compound & functional & energy from the start [eV] \\
\hline
Si: silicon with 1 N and 2 S added, and 4 Si removed, in charge state +1, structure db3e66 & PBEsol & -1.39 \\